4H-carborundum, interstitial silver atom, 4H polytype, charge 0, spin 1/2, about Cs symmetry, nucleus: C with 4 Si at 1.79 to 1.91 Å, 1.79 Å from the atom with the most spin by PBEsol on HSE06 geometries (remark: this charge is never the stable one) -> isotropic ¹³C hyperfine coupling a 31.3 MHz, axial ¹³C hyperfine coupling b (A∥ = a + 2b) 3.11 MHz, net spin on the atom (in its Voronoi cell) 0.037 electrons
cubic carbon in Fd-3m, cadmium on a lattice site, charge +1, spin 3/2, about Td symmetry, nucleus: C with 4 C at 1.52 to 1.54 Å, 3.66 Å from the atom with the most spin, mean of 12 alike by PBEsol on HSE06 geometries -> isotropic ¹³C hyperfine coupling a 2.01 MHz, axial ¹³C hyperfine coupling b (A∥ = a + 2b) 0.61 MHz, net spin on the atom (in its Voronoi cell) 0.011 electrons